Calculated properties

1. MgLi2SiO4 (space group P-3m1): PBE calculated band gap 0.00 eV
2. ordered Si0.5Ge0.5 (space group P3m1), at p = 4 GPa: GW (G₀W₀@PBE) calculated band gap 0.72 eV; vs expt.: Si0.5Ge0.5 (alloy, amorphous): optical gap 1.45 eV (film, hydrogenated a-Si,Ge:H, about 50 at.% Ge, glow discharge, Tauc plot)
3. InAlN2 (space group P3m1), -3% uniaxial strain along [0001]: PBEsol calculated band gap 0.83 eV; vs expt.: Al0.5In0.5N (alloy, wurtzite, P63mc): optical gap 2.56 eV (film, sputtered on sapphire, degenerate n-type 10^20-10^21 cm-3, Burstein-Moss shifted)
4. Y3InN4 (space group Pm-3m): PBEsol calculated band gap 0.00 eV
5. ordered Cd0.8Mg0.2Se0.4Te0.6 (space group Imm2): PBEsol calculated band gap 0.77 eV
6. SnGe2Sb2Te6 (space group R3m): optB88-vdW calculated band gap 0.00 eV
7. ordered In0.75Al0.25N (space group P-43m): HSE06@PBE calculated band gap 1.32 eV
8. Au4PO4I (space group C2/m): PBEsol calculated band gap 0.00 eV
9. Hf2CoNi2Si4 (space group Imm2): MS2 calculated band gap 0.00 eV
10. GaAl3P2As2 (space group R3m): AM05 calculated band gap 1.24 eV
11. TiSnGe2O8 (space group Cmmm): HSE06 calculated band gap 3.55 eV
12. KBiZr2O6 (space group Pmm2), at p = 7.5 GPa: GLLB-SC calculated band gap 6.54 eV
13. TaVO5 (space group Pmn21), in the unit cell of TaNbO5: HSE06 calculated band gap 3.03 eV
14. YScGaN3 (space group Imm2): PBEsol calculated band gap 0.86 eV
15. BaZrO2I2 (space group P4mm), in the unit cell of SrZrO2I2: HSE06@PBE calculated band gap 2.09 eV
16. CsPbI2Br (space group Pmmm), P21/m before relaxation: WC calculated band gap 2.03 eV